unsupported 6-cation-layer ZrO₂ (101) slab cleaved from the tetragonal P42/nmc phase, indexed on a 3.6 × 3.6 × 5.2 Å cell, bare, doped with 2 Sm for Zr and 1 O vacancy per 45 Å² cell, dopants in the second cation layer
functional: one-shot HSE06 on r2SCAN+rVV10 orbitals and geometries
remark: the same calculation in r2SCAN+rVV10 missed its lab check; the doped film is only metastable with the dopants in the middle
dopant segregation energy referenced to the mid-film site, negative when segregation is favored: -0.416 eV per Sm